Simulation summary

Task: estimate the AM05 result for Cu2TeSe6 (P-31m).
Answer: V/N 20.1 Å³/atom